{"formula": "amorphous In-Ga oxide (In:Ga = 2:1)", "case": "O atom (bonded to 4 In; 3.34 Å from the defect) at interstitial H (charge +1; as a hydroxyl; nearest metals In at 2.5 Å, Ga at 2.6 Å, In at 2.6 Å, Ga at 2.8 Å and In at 2.8 Å)", "xc": "LAK on r2SCAN geometries", "remark": "such values missed their lab check; a learned potential made the glass", "C_Q(¹⁷O) [MHz]": 2.53}